surface-hydroxylated m-HfO2(-111) (2.3 OH_t and 2.3 OH_br per nm²), surface Hf atom (bonded to 6 O, and to N of the adsorbate; 1.8 Å below the adsorbate-free surface's top heavy atom) beside intact adsorbed benzotriazole, surface concentration Γ = 0.76 nm⁻² | HSE06 ΔSCF on r2SCAN+rVV10 geometries (remark: its lab check passed, but had no case like this; less sure for a transition metal in a compound) | Hf 4f7/2 CLS relative to the substrate component: 0.13 eV